First-principles data

- an extra Fe atom in fluorosilicate glass (SiOF) with 7% F, charge -1, mean over cells' lowest sites: r2SCAN meta-GGA (remark: this method missed its lab check; the glass is a bond-switching model) nearest-neighbor distance of Fe 1.94 Å
- wurtzite AlN in P63mc, Hf on Al's site next to a vacancy of Al, charge 0, spin 1, about Cs symmetry, nucleus: N with 2 Al at 1.81 Å and 1 Hf at 1.95 Å, 3.31 Å from the atom with the most spin: HSE06 hybrid DFT smallest-magnitude principal value of the ¹⁴N hyperfine tensor 1.38 MHz, nitrogen-14 hyperfine interaction tensor eigenvalue with the middle absolute value 1.74 MHz, ¹⁴N hyperfine A-tensor eigenvalue with the largest absolute value 4.72 MHz, core spin-polarisation contribution to the ¹⁴N Fermi contact term -1.11 MHz
- CH2CH(CH)O* fragmentation step giving CH2CHO* + CH* on an Pt(111) slab: rev-vdW-DF2 (remark: this method missed its lab check) transition-state energy relative to the adsorbed reactant 0.52 eV
- otherwise H-covered 2×1 surface of 3C-SiC(001), reaction NH2* → NH* + H* (decomposition of an adsorbed fragment; the group's H moves to a surface Si atom that is bonded to its site) at the two atoms of one dimer (Si-NH2 and bare Si), periodic surface cell, 1.52 nm²: rev-vdW-DF2//r2SCAN+rVV10 (remark: r2SCAN+rVV10 missed its lab check on barriers; other bonds change too; the reference surface relaxed to a lower form) Ea,rev 0.55 eV
- OH-covered a-SiO2 with 4.1 OH sites per nm², reaction O-H* + O-Ti(OEt)3* → (O)2Ti(OEt)2* + EtOH (later ligand exchange; following O-H* + Ti(OEt)4 → O-Ti(OEt)3* + EtOH; the grafted Ti is bonded to one O of the surface), slab area 1.45 nm² per cell: transition-state theory on RPBE//r2SCAN+rVV10 (remark: r2SCAN+rVV10 missed its lab check on barriers; may be largely strain; one patch of a glass that a learned potential made) common logarithm of the barrier-crossing rate coefficient in s⁻¹ at 100 °C -1.8, common logarithm of the barrier-crossing rate coefficient in s⁻¹ at 200 °C 1.2, common logarithm of the barrier-crossing rate coefficient in s⁻¹ at 300 °C 3.1, common logarithm of the barrier-crossing rate coefficient in s⁻¹ at 400 °C 4.4
- one C atom on freestanding graphene bearing a divacancy whose 4 pore-rim carbon atoms have been exchanged for N: rev-vdW-DF2 on r2SCAN+rVV10 geometries (remark: r2SCAN+rVV10 missed the one such barrier measured; only between two bound sites, not for getting free; leaving the opening costs more; changing places with one of the sheet's atoms may be far easier; partly strain, at r2SCAN+rVV10's lattice constant) energy barrier for passing through the sheet from the landing site 0.09 eV
- In2O3 in the amorphous phase, 108 O atoms, no defects, quench #7: r2SCAN meta-GGA (remark: not checked against measurements; a learned potential made the glass) atom-to-atom spread (1σ) of the initial-state O 1s shift 0.31 eV, lowest O 1s binding energy relative to the mean over O atoms (initial state) -0.78 eV, highest initial-state O 1s core-level shift (CLS) with respect to the atoms' mean binding energy 0.82 eV
- reaction SiH3N(CH3)2* → SiH2N(CH3)2* + H* on Si-terminated PtSi(011) (axes b < a < c) precovered with 3.8 N(CH3)2 per nm², cell cross-section 1.58 nm^2: harmonic transition-state theory on r2SCAN+rVV10//rev-vdW-DF2 (remark: the same calculation in rev-vdW-DF2 missed its lab check on clean surfaces' barriers; any barrier to entering the layer is left out; may be too fast, as any rise to the separated fragments isn't counted) base-10 logarithm of the reaction probability per incident gas molecule at 300 °C, if not blocked by the layer -2.6